Relaxed structures from a DFT study of BCl3 adsorbed on bare tetragonal W2N(001), of the β-Mo2N type

They can include metastable forms and reference structures, such as a clean host or a free molecule. Learned potentials proposed many of the starting structures, and made any amorphous part.

A slab (BCl3N32W64), relaxed in r2SCAN+rVV10 with the first 48 atoms held:
100
Lattice="12.1025 0 0 0 12.1025 0 0 0 27" pbc="T T F"
W 3.026 0 5
W 9.077 0 5
W 0 3.026 5
W 6.051 3.026 5
W 3.026 6.051 5
W 9.077 6.051 5
W 0 9.077 5
W 6.051 9.077 5
N 4.538 1.513 5.143
N 10.59 1.513 5.143
N 1.513 4.538 5.143
N 7.564 4.538 5.143
N 4.538 7.564 5.143
N 10.59 7.564 5.143
N 1.513 10.59 5.143
N 7.564 10.59 5.143
W 0 0 5.286
W 6.051 0 5.286
W 3.026 3.026 5.286
W 9.077 3.026 5.286
W 0 6.051 5.286
W 6.051 6.051 5.286
W 3.026 9.077 5.286
W 9.077 9.077 5.286
W 1.513 1.513 6.96
W 7.564 1.513 6.96
W 4.538 4.538 6.96
W 10.59 4.538 6.96
W 1.513 7.564 6.96
W 7.564 7.564 6.96
W 4.538 10.59 6.96
W 10.59 10.59 6.96
N 3.026 0 7.103
N 9.077 0 7.103
N 0 3.026 7.103
N 6.051 3.026 7.103
N 3.026 6.051 7.103
N 9.077 6.051 7.103
N 0 9.077 7.103
N 6.051 9.077 7.103
W 4.538 1.513 7.246
W 10.59 1.513 7.246
W 1.513 4.538 7.246
W 7.564 4.538 7.246
W 4.538 7.564 7.246
W 10.59 7.564 7.246
W 1.513 10.59 7.246
W 7.564 10.59 7.246
N 1.508 7.555 9.041
N 10.581 10.585 9.042
W 6.051 0.006 9.148
N 1.506 1.502 9.082
N 7.568 1.519 9.086
W 3.031 3.026 9.147
N 4.545 4.543 9.086
N 10.593 4.547 9.065
W 0.01 6.05 9.072
N 7.573 7.568 9.065
W 9.077 9.087 9.071
N 4.527 10.583 9.082
W 9.078 3.035 9.153
W 6.061 6.053 9.154
W 3.001 9.053 9.152
W 12.08 12.078 9.153
W 3.035 0.009 9.337
W 0.003 3.022 9.337
W 9.026 6 9.331
W 6.048 9.08 9.337
W 6.055 3.03 9.351
W 3.016 6.064 9.354
W 0.009 9.086 9.366
W 9.09 12.093 9.354
W 4.543 1.517 10.977
W 10.606 1.518 10.982
W 1.482 4.543 10.968
W 7.55 4.524 10.99
W 4.543 7.581 10.983
W 10.608 7.585 10.987
W 1.562 10.638 10.968
W 7.569 10.56 10.968
W 7.571 1.486 11.088
W 1.545 1.557 11.083
W 4.513 4.546 11.088
W 10.557 4.477 11.07
W 7.5 7.53 11.07
W 1.526 7.613 11.128
W 4.584 10.623 11.083
W 10.64 10.605 11.128
N 0.002 6.029 11.209
N 9.053 9.078 11.207
N 0.036 0.035 11.34
N 3.06 9.113 11.338
N 6.064 0.013 11.381
N 3.038 3.038 11.379
N 9.055 3.004 11.384
N 6.028 6.029 11.387
B 11.037 8.018 13.189
Cl 0.944 7.825 13.529
Cl 10.848 10.025 13.529
Cl 10.199 7.184 14.549

A slab (BCl3N32W64), relaxed in r2SCAN+rVV10 with the first 48 atoms held:
100
Lattice="12.1025 0 0 0 12.1025 0 0 0 27" pbc="T T F"
W 3.026 0 5
W 9.077 0 5
W 0 3.026 5
W 6.051 3.026 5
W 3.026 6.051 5
W 9.077 6.051 5
W 0 9.077 5
W 6.051 9.077 5
N 4.538 1.513 5.143
N 10.59 1.513 5.143
N 1.513 4.538 5.143
N 7.564 4.538 5.143
N 4.538 7.564 5.143
N 10.59 7.564 5.143
N 1.513 10.59 5.143
N 7.564 10.59 5.143
W 0 0 5.286
W 6.051 0 5.286
W 3.026 3.026 5.286
W 9.077 3.026 5.286
W 0 6.051 5.286
W 6.051 6.051 5.286
W 3.026 9.077 5.286
W 9.077 9.077 5.286
W 1.513 1.513 6.96
W 7.564 1.513 6.96
W 4.538 4.538 6.96
W 10.59 4.538 6.96
W 1.513 7.564 6.96
W 7.564 7.564 6.96
W 4.538 10.59 6.96
W 10.59 10.59 6.96
N 3.026 0 7.103
N 9.077 0 7.103
N 0 3.026 7.103
N 6.051 3.026 7.103
N 3.026 6.051 7.103
N 9.077 6.051 7.103
N 0 9.077 7.103
N 6.051 9.077 7.103
W 4.538 1.513 7.246
W 10.59 1.513 7.246
W 1.513 4.538 7.246
W 7.564 4.538 7.246
W 4.538 7.564 7.246
W 10.59 7.564 7.246
W 1.513 10.59 7.246
W 7.564 10.59 7.246
N 1.516 1.511 9.061
N 7.541 1.504 9.084
W 3.049 3.011 9.137
W 9.069 3.029 9.142
N 4.537 4.532 9.078
N 10.591 4.546 9.084
W 6.053 6.039 9.148
W 0.009 6.072 9.149
N 1.515 7.581 9.07
N 7.577 7.553 9.072
W 3.03 9.087 9.087
W 9.088 9.077 9.144
N 4.524 10.58 9.075
N 10.592 10.59 9.076
W 0.014 12.085 9.14
W 6.013 12.079 9.169
W 3.016 0.018 9.341
W 12.09 3.026 9.324
W 9.077 6.042 9.345
W 3.039 6.072 9.333
W 6.083 9.051 9.331
W 9.066 12.098 9.334
W 6.049 3.021 9.354
W 0.008 9.085 9.351
W 4.498 1.523 11.027
W 10.577 1.517 10.971
W 1.515 4.535 10.966
W 7.565 4.526 10.977
W 4.515 7.57 10.96
W 10.588 7.567 10.975
W 1.546 10.603 11.01
W 7.595 10.583 10.966
W 7.632 1.536 11.085
W 1.45 1.561 11.059
W 10.597 4.528 11.087
W 4.555 4.601 11.079
W 1.463 7.472 11.081
W 7.556 7.562 11.076
W 10.578 10.588 11.077
N 3.033 9.036 11.211
W 4.584 10.699 11.156
N 6.159 0.045 11.333
N 12.078 0.02 11.315
N 3.012 3.061 11.306
N 9.096 3.052 11.384
N 12.069 6.022 11.388
N 6.07 6.061 11.382
N 9.083 9.065 11.372
B 3.635 11.518 12.985
Cl 1.917 11.016 13.545
Cl 4.071 1.147 13.576
Cl 4.918 10.252 13.642

A slab (BCl3N32W64), relaxed in r2SCAN+rVV10 with the first 48 atoms held:
100
Lattice="12.1025 0 0 0 12.1025 0 0 0 27" pbc="T T F"
W 3.026 0 5
W 9.077 0 5
W 0 3.026 5
W 6.051 3.026 5
W 3.026 6.051 5
W 9.077 6.051 5
W 0 9.077 5
W 6.051 9.077 5
N 4.538 1.513 5.143
N 10.59 1.513 5.143
N 1.513 4.538 5.143
N 7.564 4.538 5.143
N 4.538 7.564 5.143
N 10.59 7.564 5.143
N 1.513 10.59 5.143
N 7.564 10.59 5.143
W 0 0 5.286
W 6.051 0 5.286
W 3.026 3.026 5.286
W 9.077 3.026 5.286
W 0 6.051 5.286
W 6.051 6.051 5.286
W 3.026 9.077 5.286
W 9.077 9.077 5.286
W 1.513 1.513 6.96
W 7.564 1.513 6.96
W 4.538 4.538 6.96
W 10.59 4.538 6.96
W 1.513 7.564 6.96
W 7.564 7.564 6.96
W 4.538 10.59 6.96
W 10.59 10.59 6.96
N 3.026 0 7.103
N 9.077 0 7.103
N 0 3.026 7.103
N 6.051 3.026 7.103
N 3.026 6.051 7.103
N 9.077 6.051 7.103
N 0 9.077 7.103
N 6.051 9.077 7.103
W 4.538 1.513 7.246
W 10.59 1.513 7.246
W 1.513 4.538 7.246
W 7.564 4.538 7.246
W 4.538 7.564 7.246
W 10.59 7.564 7.246
W 1.513 10.59 7.246
W 7.564 10.59 7.246
W 6.059 6.043 8.967
W 0 0 9.146
W 6.05 -0.001 9.148
N 1.52 1.525 9.088
N 7.561 1.512 9.079
W 9.082 3.021 9.143
N 4.553 4.549 9.058
N 10.59 4.542 9.079
W 0.001 6.053 9.148
N 7.553 7.55 9.059
N 1.514 7.564 9.072
W 3.002 9.1 9.107
N 4.539 10.589 9.072
N 10.577 10.582 9.088
W 3.051 3.049 9.177
W 9.053 9.051 9.177
W 3.019 0.004 9.344
W 0.004 3.031 9.345
W 6.023 3.018 9.348
W 3.001 6.011 9.349
W 9.085 6.08 9.347
W 6.092 9.101 9.348
W 12.098 9.083 9.344
W 9.072 12.098 9.344
W 7.555 4.548 10.929
W 4.574 7.53 10.95
W 4.536 1.49 10.993
W 10.588 1.515 10.972
W 1.47 4.529 10.987
N 6.075 6.029 11.04
W 10.613 7.567 10.993
W 1.52 10.582 10.979
W 7.574 10.632 10.987
W 1.49 1.495 11.088
W 7.562 1.537 11.082
W 4.471 4.481 11.13
W 10.564 4.54 11.082
W 1.511 7.578 11.074
W 7.623 7.633 11.13
W 4.524 10.591 11.073
W 10.609 10.613 11.088
N 3.017 9.085 11.305
N 6.05 0 11.366
N 12.1 0.004 11.384
N 2.975 2.982 11.394
N 9.077 3.025 11.366
N -0.001 6.052 11.366
N 9.122 9.128 11.394
B 4.863 7.249 13.165
Cl 4.607 5.167 13.531
Cl 6.932 7.495 13.533
Cl 4.044 8.062 14.523

A slab (BCl3N32W64), relaxed in r2SCAN+rVV10 with the first 48 atoms held:
100
Lattice="12.1025 0 0 0 12.1025 0 0 0 27" pbc="T T F"
W 3.026 0 5
W 9.077 0 5
W 0 3.026 5
W 6.051 3.026 5
W 3.026 6.051 5
W 9.077 6.051 5
W 0 9.077 5
W 6.051 9.077 5
N 4.538 1.513 5.143
N 10.59 1.513 5.143
N 1.513 4.538 5.143
N 7.564 4.538 5.143
N 4.538 7.564 5.143
N 10.59 7.564 5.143
N 1.513 10.59 5.143
N 7.564 10.59 5.143
W 0 0 5.286
W 6.051 0 5.286
W 3.026 3.026 5.286
W 9.077 3.026 5.286
W 0 6.051 5.286
W 6.051 6.051 5.286
W 3.026 9.077 5.286
W 9.077 9.077 5.286
W 1.513 1.513 6.96
W 7.564 1.513 6.96
W 4.538 4.538 6.96
W 10.59 4.538 6.96
W 1.513 7.564 6.96
W 7.564 7.564 6.96
W 4.538 10.59 6.96
W 10.59 10.59 6.96
N 3.026 0 7.103
N 9.077 0 7.103
N 0 3.026 7.103
N 6.051 3.026 7.103
N 3.026 6.051 7.103
N 9.077 6.051 7.103
N 0 9.077 7.103
N 6.051 9.077 7.103
W 4.538 1.513 7.246
W 10.59 1.513 7.246
W 1.513 4.538 7.246
W 7.564 4.538 7.246
W 4.538 7.564 7.246
W 10.59 7.564 7.246
W 1.513 10.59 7.246
W 7.564 10.59 7.246
W 9.057 3.023 8.991
N 7.561 7.564 9.035
W 9.07 9.068 9.019
N 1.5 1.498 9.083
N 7.565 1.534 9.065
W 3.024 3.021 9.144
N 4.537 4.538 9.087
N 10.578 4.528 9.084
N 1.508 7.559 9.088
W 3.032 9.077 9.142
N 4.546 10.602 9.081
N 10.578 10.561 9.066
W 0.001 12.081 9.149
W 6.058 0.019 9.155
W 12.088 6.028 9.185
W 6.078 6.068 9.175
W 3.033 0.008 9.348
W 0.02 3.066 9.347
W 3.026 6.054 9.349
W 0.013 9.086 9.343
W 6.039 9.057 9.345
W 9.071 12.093 9.317
W 6.038 3.019 9.351
W 9.062 6.052 9.376
W 10.566 1.508 10.929
W 4.522 1.532 10.982
W 1.536 4.533 10.997
W 7.67 4.509 11.015
W 4.519 7.566 10.989
W 10.544 7.631 11
W 1.529 10.579 10.971
W 7.593 10.563 10.957
W 7.497 1.377 11.072
W 1.506 1.547 11.085
N 9.089 2.943 11.055
W 4.549 4.553 11.09
W 10.619 4.635 11.138
W 1.516 7.573 11.088
N 9.09 9.13 11.096
W 4.545 10.572 11.08
W 10.656 10.737 11.068
W 7.504 7.519 11.175
N 0.072 0.044 11.395
N 3.044 3.039 11.379
N 6.017 6.036 11.393
N 0.05 6.075 11.394
N 3.024 9.074 11.377
N 5.994 12.054 11.395
Cl 9.175 4.698 13.18
B 8.187 7.536 13.277
Cl 10.074 7.846 13.511
Cl 7.411 7.296 14.834

A slab (BCl3N32W64), relaxed in rev-vdW-DF2 with the first 48 atoms held:
100
Lattice="12.1522 0 0 0 12.1522 0 0 0 27.1107" pbc="T T F"
W 3.038 0 5.021
W 9.114 0 5.021
W 0 3.038 5.021
W 6.076 3.038 5.021
W 3.038 6.076 5.021
W 9.114 6.076 5.021
W 0 9.114 5.021
W 6.076 9.114 5.021
N 4.557 1.519 5.164
N 10.633 1.519 5.164
N 1.519 4.557 5.164
N 7.595 4.557 5.164
N 4.557 7.595 5.164
N 10.633 7.595 5.164
N 1.519 10.633 5.164
N 7.595 10.633 5.164
W 0 0 5.308
W 6.076 0 5.308
W 3.038 3.038 5.308
W 9.114 3.038 5.308
W 0 6.076 5.308
W 6.076 6.076 5.308
W 3.038 9.114 5.308
W 9.114 9.114 5.308
W 1.519 1.519 6.989
W 7.595 1.519 6.989
W 4.557 4.557 6.989
W 10.633 4.557 6.989
W 1.519 7.595 6.989
W 7.595 7.595 6.989
W 4.557 10.633 6.989
W 10.633 10.633 6.989
N 3.038 0 7.132
N 9.114 0 7.132
N 0 3.038 7.132
N 6.076 3.038 7.132
N 3.038 6.076 7.132
N 9.114 6.076 7.132
N 0 9.114 7.132
N 6.076 9.114 7.132
W 4.557 1.519 7.276
W 10.633 1.519 7.276
W 1.519 4.557 7.276
W 7.595 4.557 7.276
W 4.557 7.595 7.276
W 10.633 7.595 7.276
W 1.519 10.633 7.276
W 7.595 10.633 7.276
N 1.514 1.513 9.123
N 7.597 1.522 9.128
N 4.56 4.559 9.128
N 10.634 4.563 9.11
W 0.014 6.075 9.13
N 1.518 7.591 9.083
N 7.601 7.596 9.11
W 9.114 9.128 9.13
N 4.551 10.628 9.123
N 10.629 10.633 9.083
W 6.076 0.004 9.186
W 3.042 3.038 9.186
W 9.115 3.041 9.19
W 6.079 6.077 9.19
W 3.021 9.095 9.185
W 12.134 12.135 9.185
W 3.043 0.005 9.38
W 0.001 3.035 9.383
W 6.078 3.04 9.394
W 9.064 6.026 9.37
W 3.028 6.088 9.398
W 0.006 9.121 9.406
W 6.073 9.115 9.382
W 9.126 12.143 9.398
W 4.562 1.524 11.041
W 10.647 1.524 11.045
W 7.585 4.547 11.05
W 1.497 4.556 11.032
W 4.562 7.609 11.045
W 7.594 10.612 11.032
W 1.565 10.679 11.027
W 7.603 1.502 11.141
W 1.55 1.554 11.137
W 10.606 4.511 11.124
W 4.54 4.565 11.141
W 7.549 7.568 11.124
W 10.653 7.615 11.051
W 4.592 10.664 11.136
W 1.513 7.629 11.181
W 10.667 10.627 11.18
N 0 6.046 11.279
N 9.084 9.114 11.279
N 0.025 0.023 11.367
N 6.086 0.013 11.414
N 3.051 3.048 11.414
N 9.099 3.024 11.421
N 6.062 6.061 11.421
N 3.061 9.139 11.366
B 11.1 8.061 13.255
Cl 0.959 7.871 13.586
Cl 10.909 10.073 13.586
Cl 10.269 7.229 14.629

A slab (BCl3N32W64), relaxed in vdW-DF2 with the first 48 atoms held:
100
Lattice="12.4571 0 0 0 12.4571 0 0 0 27.7911" pbc="T T F"
W 3.115 0 5.146
W 9.343 0 5.146
W 0 3.115 5.146
W 6.228 3.115 5.146
W 3.115 6.228 5.146
W 9.343 6.228 5.146
W 0 9.343 5.146
W 6.228 9.343 5.146
N 4.671 1.557 5.294
N 10.9 1.557 5.294
N 1.557 4.671 5.294
N 7.786 4.671 5.294
N 4.671 7.786 5.294
N 10.9 7.786 5.294
N 1.557 10.9 5.294
N 7.786 10.9 5.294
W 0 0 5.441
W 6.228 0 5.441
W 3.115 3.115 5.441
W 9.343 3.115 5.441
W 0 6.228 5.441
W 6.228 6.228 5.441
W 3.115 9.343 5.441
W 9.343 9.343 5.441
W 1.557 1.557 7.164
W 7.786 1.557 7.164
W 4.671 4.671 7.164
W 10.9 4.671 7.164
W 1.557 7.786 7.164
W 7.786 7.786 7.164
W 4.671 10.9 7.164
W 10.9 10.9 7.164
N 3.115 0 7.311
N 9.343 0 7.311
N 0 3.115 7.311
N 6.228 3.115 7.311
N 3.115 6.228 7.311
N 9.343 6.228 7.311
N 0 9.343 7.311
N 6.228 9.343 7.311
W 4.671 1.557 7.458
W 10.9 1.557 7.458
W 1.557 4.671 7.458
W 7.786 4.671 7.458
W 4.671 7.786 7.458
W 10.9 7.786 7.458
W 1.557 10.9 7.458
W 7.786 10.9 7.458
W 0.001 6.232 9.246
W 9.346 9.344 9.245
W 6.251 0.013 9.401
N 1.556 1.53 9.358
N 7.803 1.558 9.365
W 3.127 3.137 9.401
W 9.364 3.096 9.427
N 4.672 4.689 9.366
N 10.915 4.661 9.38
W 6.21 6.25 9.427
N 1.516 7.768 9.378
N 7.776 7.801 9.38
W 3.068 9.34 9.422
N 4.644 10.899 9.358
N 10.882 10.859 9.379
W 12.455 12.411 9.422
W 0.07 3.142 9.642
W 9.425 6.311 9.561
W 6.256 9.412 9.642
W 3.142 0.027 9.674
W 6.163 3.048 9.655
W 3.084 6.243 9.695
W 0.104 9.446 9.741
W 9.358 12.426 9.695
W 4.682 1.567 11.345
W 10.92 1.592 11.3
W 1.453 4.703 11.317
W 7.793 4.679 11.338
W 4.706 7.806 11.3
W 7.817 10.796 11.316
W 1.626 10.969 11.344
W 7.753 1.537 11.434
W 1.586 1.67 11.423
W 4.652 4.638 11.434
N 12.448 6.207 11.419
W 10.746 7.632 11.355
N 9.321 9.334 11.418
W 4.785 10.928 11.422
W 10.662 4.677 11.458
W 7.791 7.547 11.458
W 1.734 7.963 11.541
W 11.078 11.078 11.541
N 6.246 0.02 11.723
N 0.132 0.122 11.71
N 9.313 3.005 11.714
N 3.135 3.132 11.723
N 6.119 6.199 11.714
N 3.236 9.475 11.71
B 9.287 6.173 12.543
Cl 1.436 7.83 13.896
Cl 10.939 10.783 13.896
Cl 9.188 6.072 14.403
